Calculated properties

gaseous SiH2Me2, name: dimethylsilane by ωB97X-D3(BJ) -> Hirshfeld atomic charge of Si 0.33 e, Hirshfeld partial charge of each terminal H ligand at the Si center -0.08 e, net charge on each methyl ligand from Hirshfeld population analysis -0.08 e
amorphous SiO2 with 4.1 OH per nm², MoO2Cl2 adsorbed on a full inhibitor layer of acetylacetone (enol) (bound by Hacac → C5H7O2* + H*; 0.7 per nm²), 1.45 nm² cell by HSE06-D3(BJ)//r2SCAN+rVV10 (remark: not checked against measurements; one patch of a glass that a learned potential made; the slab has a lower form) -> molecular E_ads, negative for exothermic adsorption -1.08 eV
Mg-substituted tetragonal WSi2(112) (Si-terminated, one Si → Mg, site depth 0.5 Å) by RPBE on rescaled rev-vdW-DF2 geometries (remark: the same calculation in rev-vdW-DF2 missed its lab check on pure metals) -> Mg-for-Si substitution energy vs. solid magnesium and silicon -0.01 eV, seg. energy (ref. like site at depth 4.4 Å, negative favors this site) -1.52 eV
an isolated pair of neutral Mo and Sn atoms, lowest electronic state found, head-on collision, by centre-of-mass energy by scalar-relativistic MP2 (remark: not checked against measurements) -> turning-point distance for a collision energy of 3000 eV 0.501 Å